First-principles data

compound, system, theory, remark, Ga 2p XPS binding energy shift vs. the mean over Ga atoms in the defect-free film [eV]
amorphous InGaZnO4 of low density (5.53 g/cm³), "Ga atom (neighbours O at 1.82, 1.83 and 1.87 Å; H at 1.64 Å; nearest metal Ga at 3.11 Å; 1.64 Å from the defect) at an O vacancy holding two H (charge 0; as two H on metals; the missing O was bonded to 3 In and 1 Ga; nearest metals Ga at 1.9 Å, In at 2.3 Å, In at 2.4 Å, In at 2.8 Å and In at 3.6 Å)", HSE06 ΔSCF on r²SCAN geometries, not checked against measurements; a learned potential made the glass; includes a lasting rearrangement of the glass, -0.12